NaCuF4 [I4/mcm] by r2SCAN → formation energy -2.1 eV/atom